Simulation summary

At the r2SCAN+rVV10 on rescaled r2SCAN geometries level, O trapped at a vacancy of C in Ti3SiC2 (P63/mmc) (remark: not checked against measurements; the lowest interstitial has a host atom off its site, which may take a high barrier to reach) shows a log₁₀(N_vac/N_host) for a trapped O fraction of 0.5 at T = 100 °C of -47.5, a log₁₀(N_vac/N_host) for a trapped O fraction of 0.5 at T = 400 °C of -26.3 and a log₁₀(N_vac/N_host) for a trapped O fraction of 0.5 at T = 800 °C of -16.4.